the gas-phase protolysis TaF5 + CH3SH → Ta(CH3S)F4 + HF | ωB97X-D3(BJ) | reacting Ta-F bond length in reactant 1 1.85 Å | Mayer's bond order for the reacting tantalum-fluorine bond in the first-listed reactant 1.07 | Ta Hirshfeld charge (first reactant) 1.04 e | H–S bond length (reacting bond, second reactant) 1.34 Å | second-reactant Mayer bond order for the H–S bond that undergoes reaction 0.98